DFT results

## Fe₂MnS₄ (space group I4̄2m)
HSE results
calculated electronic band gap: 1.9 eV

## LiMo₂NS₃ (space group Pm)
r²SCAN+rVV10 results
crystal density: 4.94 g/cc
energy relative to the most stable decomposition products: 49 meV/atom
E_coh: 4.91 eV/atom